{"formula": "a free-standing (0001) film of 2 cation layers cut from wurtzite (P63mc) AlN", "case": "2×2 cell, with 3 × (OH⁻ added on the positive face and H⁺ added on the negative face) per 33 Å² cell", "xc": "one-shot HSE06 on r²SCAN+rVV10 orbitals and geometries", "remark": "not checked against measurements; it may have no barrier to the lower form; sensitive to the arrangement of H; only metastable; the k-mesh can miss a band edge", "electron affinity (from the bulk band edge, polarization's positive face) [eV]": 1.93, "electron affinity (from the bulk band edge, polarization's negative face) [eV]": -0.19}
{"formula": "unsupported 6-cation-layer (001) slab cleaved from ferroelectric o-HfO2 (Pca21)", "case": "polar axis c, 1×2 cell, with 3 × (F⁻ added on the positive face and O replaced by F on the negative face) per 52 Å² cell", "xc": "HSE06 on r²SCAN+rVV10 geometries", "remark": "not checked against measurements; it may have no barrier to the lower form; only metastable; the k-mesh can miss a band edge", "electron affinity (from the bulk band edge, polarization's negative face) [eV]": 2.46}
{"formula": "unsupported 6-cation-layer (011) slab cleaved from ferroelectric o-ZrO2 (Pca21)", "case": "polar axis c, with 3 H2O taken up on each face and 1 × (H⁺ taken off on the positive face and H⁺ added on the negative face) per 38 Å² cell", "xc": "HSE06 on r²SCAN+rVV10 geometries", "remark": "not checked against measurements; some molecules are loosely bound and turn easily; sensitive to the arrangement of H; the k-mesh can miss a band edge", "electron affinity (polarization's positive face) [eV]": 1.20, "electron affinity (polarization's negative face) [eV]": 1.93}
{"formula": "freestanding (110)-oriented rutile GeO2 (P42/mnm) film 4 cation layers thick", "case": "2×1 cell, with 1 × (O added as a peroxide) on each face per 36 Å² cell", "xc": "r²SCAN+rVV10", "remark": "not checked against measurements; the k-mesh can miss a band edge", "electron affinity (from the bulk band edge, mean of both faces) [eV]": 6.21}